tetragonal ScZrN$_{2}$ in P4/mmm, -1.5% uniaxial strain along [110] / PET-OMAD-S (machine-learned potential) (remark: without LO-TO splitting) / maximum zone-center phonon frequency (no LO-TO splitting) 571 cm-1
YTiSe in P4/nmm / r²SCAN (remark: without LO-TO splitting) / maximum zone-center phonon frequency (no LO-TO splitting) 269 cm-1
orthorhombic Al$_{2}$Sn$_{2}$Se$_{3}$S in Fmm2, -4.5% uniaxial strain along [010] / GGA-PBEsol (remark: without LO-TO splitting) / maximum zone-center phonon frequency (no LO-TO splitting) 440 cm-1
AcZn2VN4 in I-42m, +1% uniaxial strain along [001] / r²SCAN (remark: without LO-TO splitting) / maximum zone-center phonon frequency (no LO-TO splitting) 791 cm-1